Formula; System; Theory; E_vac − E_CBM [eV]
ThSiO4; (110) film, about 13 Å thick, with S for the outermost O; r2SCAN meta-GGA; 3.7